Simulation summary

formula & symmetry & theory & result \\
\hline
trigonal NiGaTeO$_{6}$ & P$\bar{3}$1c, #163 & r²SCAN+U & mean Bader charge on nickel atoms 1.46 e; mean Bader charge on gallium atoms 2.02 e; mean Bader charge on tellurium atoms 3.41 e; mean Bader charge on oxygen atoms -1.15 e \\
monoclinic CaCu$_{3}$Si$_{2}$ & C2/m, #12 & DFT (r2SCAN) & mean Bader charge on calcium atoms 1.39 e; mean Bader charge on copper atoms -0.21 e; mean Bader charge on silicon atoms -0.38 e \\
triclinic C$_{18}$H$_{17}$F$_{3}$N$_{2}$ & P$\bar{1}$, #2 & r²SCAN+rVV10 & mean Bader charge on carbon atoms 0.14 e; mean Bader charge on hydrogen atoms 0.06 e; mean Bader charge on nitrogen atoms -0.73 e; mean Bader charge on fluorine atoms -0.68 e \\
La6CuGa5 & Cmmm & DFT (r2SCAN) & mean Bader charge on lanthanum atoms 1.22 e; mean Bader charge on copper atoms -1.02 e; mean Bader charge on gallium atoms -1.26 e \\
triclinic Rb$_{2}$SiTe$_{3}$ & P$\bar{1}$, #2 & r²SCAN+rVV10 & mean Bader charge on rubidium atoms 0.80 e; mean Bader charge on silicon atoms 0.95 e; mean Bader charge on tellurium atoms -0.85 e \\
CeAsO3 & P21/m & r²SCAN+U & mean Bader charge on cerium atoms 2.22 e; mean Bader charge on arsenic atoms 1.71 e; mean Bader charge on oxygen atoms -1.31 e \\
orthorhombic WPdB & Cmcm, #63 & DFT (r2SCAN) & mean Bader charge on tungsten atoms 1.10 e; mean Bader charge on palladium atoms -0.44 e; mean Bader charge on boron atoms -0.66 e \\
hexagonal Ti$_{2}$Mn$_{3}$Ge & P6$_{3}$/mmc, #194 & DFT (r2SCAN) & mean Bader charge on titanium atoms 1.21 e; mean Bader charge on manganese atoms -0.43 e; mean Bader charge on germanium atoms -1.13 e \\
monoclinic HfI$_{2}$Cl$_{2}$ & P2/c, #13 & r²SCAN+rVV10 & mean Bader charge on hafnium atoms 2.26 e; mean Bader charge on iodine atoms -0.46 e; mean Bader charge on chlorine atoms -0.67 e \\
monoclinic CsNaAgI$_{3}$ & P2$_{1}$/m, #11 & r²SCAN+rVV10 & mean Bader charge on cesium atoms 0.81 e; mean Bader charge on sodium atoms 0.87 e; mean Bader charge on silver atoms 0.30 e; mean Bader charge on iodine atoms -0.66 e \\
ATO-type aluminum phosphate & - & DFT (r2SCAN) & mean Bader charge on aluminum atoms 2.61 e; mean Bader charge on phosphorus atoms 3.95 e; mean Bader charge on oxygen atoms -1.64 e \\
cubic Rb$_{2}$AgGdCl$_{6}$ & Fm$\bar{3}$m, #225 & r²SCAN+rVV10 & mean Bader charge on rubidium atoms 0.90 e; mean Bader charge on silver atoms 0.65 e; mean Bader charge on gadolinium atoms 2.06 e; mean Bader charge on chlorine atoms -0.75 e \\
rhombohedral YScO$_{2}$ & R$\bar{3}$m, #166 & DFT (r2SCAN) & mean Bader charge on yttrium atoms 2.18 e; mean Bader charge on scandium atoms 0.82 e; mean Bader charge on oxygen atoms -1.50 e \\
orthorhombic TiIrZn & Cmcm, #63 & DFT (r2SCAN) & mean Bader charge on titanium atoms 1.54 e; mean Bader charge on iridium atoms -1.72 e; mean Bader charge on zinc atoms 0.18 e \\
orthorhombic ZrCu$_{3}$ & Pmmn, #59 & DFT (r2SCAN) & mean Bader charge on zirconium atoms 1.58 e; mean Bader charge on copper atoms -0.53 e \\
dysprosium cobalt phosphide DyCo3P2 & Pmmn, No. 59 & DFT (r2SCAN) & mean Bader charge on dysprosium atoms 1.61 e; mean Bader charge on cobalt atoms 0.01 e; mean Bader charge on phosphorus atoms -0.82 e \\
monoclinic NaGe(CO$_{3}$)(PO$_{4}$) & P2$_{1}$/m, #11 & DFT (r2SCAN) & mean Bader charge on sodium atoms 0.91 e; mean Bader charge on germanium atoms 2.65 e; mean Bader charge on carbon atoms 2.32 e; mean Bader charge on phosphorus atoms 3.92 e; mean Bader charge on oxygen atoms -1.40 e \\
orthorhombic Zr$_{4}$C$_{2}$As & Cmcm, #63 & DFT (r2SCAN) & mean Bader charge on zirconium atoms 1.55 e; mean Bader charge on carbon atoms -2.20 e; mean Bader charge on arsenic atoms -1.78 e \\
ZrAu5 & P-62m & DFT (r2SCAN) & mean Bader charge on zirconium atoms 1.86 e; mean Bader charge on gold atoms -0.37 e \\
orthorhombic Ca$_{3}$Ni$_{2}$P$_{3}$ & Cmcm, #63 & DFT (r2SCAN) & mean Bader charge on calcium atoms 1.37 e; mean Bader charge on nickel atoms -0.19 e; mean Bader charge on phosphorus atoms -1.24 e \\
Ca3Pt4In7 & C2/m & DFT (r2SCAN) & mean Bader charge on calcium atoms 1.43 e; mean Bader charge on platinum atoms -1.49 e; mean Bader charge on indium atoms 0.24 e \\
monoclinic V$_{3}$O$_{5}$F & P2$_{1}$, #4 & r²SCAN+U & mean Bader charge on vanadium atoms 2.16 e; mean Bader charge on oxygen atoms -1.14 e; mean Bader charge on fluorine atoms -0.78 e \\
C12H7Br3O & P-1 & r²SCAN+rVV10 & mean Bader charge on carbon atoms 0.07 e; mean Bader charge on hydrogen atoms 0.08 e; mean Bader charge on oxygen atoms -1.19 e; mean Bader charge on bromine atoms -0.05 e \\
monoclinic K$_{4}$AuHI$_{2}$ & P2/m, #10 & r²SCAN+rVV10 & mean Bader charge on potassium atoms 0.81 e; mean Bader charge on gold atoms -0.81 e; mean Bader charge on hydrogen atoms -0.80 e; mean Bader charge on iodine atoms -0.82 e \\